Simulation summary

HSE06 predicts that Ta2Ru4ZnSn (space group Fd-3m) has a cell volume per atom of 15 A^3/atom. r²SCAN gives KYHf2N4 (space group R-3m) a cell volume per atom of 14 A^3/atom. r²SCAN predicts that orthorhombic magnesium orthostannate (space group No. 65) has a cell volume per atom of 12 A^3/atom. r²SCAN predicts that Tl2Pb2O3 (space group C2/c) has a cell volume per atom of 23 A^3/atom. r²SCAN gives cubic ordered Hf0.5Ti1.5WAl (space group No. 224) a cell volume per atom of 17 A^3/atom. r2SCAN+rVV10 predicts that orthorhombic Cs3SbTe4 (space group No. 62) has a cell volume per atom of 47 A^3/atom. r²SCAN gives trigonal YIr2O6 (space group No. 162) a cell volume per atom of 12 A^3/atom. r²SCAN predicts that trigonal Mg2Ni9Ge8 (space group No. 162) has a cell volume per atom of 13 A^3/atom.